PBEsol+DMFT run on ZrNiAuAl (P-3m1) finished: largest long-lived d-shell local moment in the paramagnetic state = 0.069 μB, largest instantaneous d-shell magnetic moment = 1.024 μB, quasiparticle mass renormalisation = 1.098
PBEsol+DMFT run on PrFeSi2 (No. 63) finished: largest long-lived d-shell local moment in the paramagnetic state = 0.324 μB, largest instantaneous d-shell magnetic moment = 1.703 μB, quasiparticle mass renormalisation = 1.299
PBEsol+DMFT run on Ti2SeS (No. 187), superlattice with 1/1 periodicity finished: largest long-lived d-shell local moment in the paramagnetic state = 0.060 μB, largest instantaneous d-shell magnetic moment = 1.599 μB, quasiparticle mass renormalisation = 1.214
PBEsol+DMFT run on Cr3Si-type Mo3Si finished: largest long-lived d-shell local moment in the paramagnetic state = 0.042 μB, largest instantaneous d-shell magnetic moment = 1.738 μB, quasiparticle mass renormalisation = 1.093